Simulation summary

B3LYP-D4/C-PCM with no outer waters predicts that [RuF3(OH)3]²⁻ dissolved in water (spin-1 octahedral complex) has a highest harmonic wavenumber of 3758 cm-1.
B3LYP-D4/C-PCM with no outer waters gives [MnO3(OH)]⁻ in aqueous solution (tetrahedral, doublet) a highest harmonic wavenumber of 3754 cm-1.
B3LYP-D4/C-PCM with no outer waters predicts that [Sb(HO2)3(OH)3]⁻ in aqueous solution (octahedral, singlet, ligand bound by 3 O, protonated at O ×3; ligand, in any protonation state: peroxide) has a highest harmonic wavenumber of 3774 cm-1.
B3LYP-D4/C-PCM with no outer waters predicts that aqueous [Ga(C6H4NO2)(H2O)4]²⁺ (octahedral, singlet, ligand bound by 1 carboxyl O and 1 ring N; ligand, in any protonation state: picolinate) has a highest harmonic wavenumber of 3793 cm-1.
B3LYP-D4/C-PCM with no outer waters gives the [Ru(C5H8NO2)(H2O)4]²⁺ complex in water (octahedral, doublet, ligand bound by 1 amine N and 1 carboxyl O; ligand, in any protonation state: L-prolinate) a highest harmonic wavenumber of 3796 cm-1.
B3LYP-D4/C-PCM with no outer waters predicts that [Au(SO3)2]³⁻(aq) (linear, singlet, ligand bound by 2 S; ligand, in any protonation state: sulfite) has a highest harmonic wavenumber of 1017 cm-1.
B3LYP-D4/C-PCM with no outer waters predicts that [MoF3(OH)2(H2O)]⁻ in aqueous solution (distorted octahedral, triplet) has a highest harmonic wavenumber of 3822 cm-1.
B3LYP-D4/C-PCM with no outer waters predicts that the uncharged aqueous species [Sn(HO2)2(OH)2(H2O)2] (octahedral, singlet, ligand bound by 2 O, protonated at O ×2; ligand, in any protonation state: peroxide) has a highest harmonic wavenumber of 3798 cm-1.
B3LYP-D4/C-PCM with no outer waters predicts that the uncharged aqueous species [Ti(C2H3O2)(OH)3(H2O)] (distorted octahedral, singlet, ligand bound by 2 carboxyl O; ligand, in any protonation state: acetate) has a highest harmonic wavenumber of 3830 cm-1.
B3LYP-D4/C-PCM with no outer waters gives the uncharged aqueous species [Ca(OH)2(H2O)6] (distorted dodecahedral, singlet) a highest harmonic wavenumber of 3849 cm-1.
B3LYP-D4/C-PCM with no outer waters predicts that the uncharged aqueous species [Hf(NH3)(OH)4(H2O)] (singlet with a distorted octahedral ligand arrangement) has a highest harmonic wavenumber of 3856 cm-1.
B3LYP-D4/C-PCM with no outer waters gives the [TiCl(H2O)5]²⁺ complex in water (octahedral structure, 2S + 1 = 2) a highest harmonic wavenumber of 3812 cm-1.
B3LYP-D4/C-PCM with no outer waters predicts that [ZrF(OH)2(H2O)4]⁺ dissolved in water (pentagonal bipyramid, spin multiplicity 1) has a highest harmonic wavenumber of 3850 cm-1.
B3LYP-D4/C-PCM with no outer waters predicts that [Sn(H3SiO4)(OH)5]²⁻ dissolved in water (octahedral, singlet, ligand bound by 1 O, protonated at O ×3; ligand, in any protonation state: silicate) has a highest harmonic wavenumber of 3818 cm-1.
B3LYP-D4/C-PCM with no outer waters predicts that the [Pt(C6H5N3)(H2O)3]²⁺ complex in water (square planar, singlet, ligand bound by 1 ring N, protonated at ring N; ligand, in any protonation state: benzotriazole) has a highest harmonic wavenumber of 3762 cm-1.
B3LYP-D4/C-PCM with no outer waters gives aqueous [Ru(C4H13N3)(H2O)3]³⁺ (octahedral, doublet, ligand bound by 3 amine N; ligand, in any protonation state: diethylenetriamine) a highest harmonic wavenumber of 3801 cm-1.
B3LYP-D4/C-PCM with no outer waters gives the aqueous species Co(C3H4N2)(H2O)5³⁺ (octahedral, quintet, ligand bound by 1 ring N, protonated at ring N; ligand, in any protonation state: imidazole) (remark: a ligand is largely a radical, so the oxidation state is only formal; a species may have a lower form) a highest harmonic wavenumber of 3826 cm-1.
B3LYP-D4/C-PCM with no outer waters predicts that [Fe(CN)4(H2O)2]⁻ in aqueous solution (octahedral, doublet, ligand bound by 4 C; ligand, in any protonation state: cyanide) has a highest harmonic wavenumber of 3811 cm-1.
B3LYP-D4/C-PCM with no outer waters gives aqueous [WO2(C2H5O2)(OH)(H2O)] (distorted octahedral, singlet, ligand bound by 1 alcohol O and 1 alcohol OH, protonated at coordinated alcohol O; ligand, in any protonation state: ethylene glycol) a highest harmonic wavenumber of 3825 cm-1.
B3LYP-D4/C-PCM with no outer waters predicts that [Ga(C4H4O5)(H2O)3]⁺ dissolved in water (octahedral, singlet, ligand bound by 1 alcohol OH and 2 carboxyl O, protonated at coordinated alcohol O; ligand, in any protonation state: L-malate) has a highest harmonic wavenumber of 3788 cm-1.
B3LYP-D4/C-PCM with no outer waters predicts that [Ga(C10H12N2O8)]⁻ in aqueous solution (distorted octahedral, singlet, ligand bound by 2 amine N and 4 carboxyl O; ligand, in any protonation state: ethylenediaminetetraacetate) has a highest harmonic wavenumber of 3145 cm-1.
B3LYP-D4/C-PCM with no outer waters gives [HfCl2(OH)4]²⁻ dissolved in water (octahedral, S = 0) a highest harmonic wavenumber of 3843 cm-1.
B3LYP-D4/C-PCM with no outer waters gives the [ScCl(H2O)7]²⁺ complex in water (SAPR-8, S = 0) a highest harmonic wavenumber of 3830 cm-1.
B3LYP-D4/C-PCM with no outer waters predicts that aqueous [Mn(HO2)(H2O)5]²⁺ (octahedral, quintet, ligand bound by 1 O, protonated at O; ligand, in any protonation state: peroxide) (remark: spin-contaminated) has a highest harmonic wavenumber of 3812 cm-1.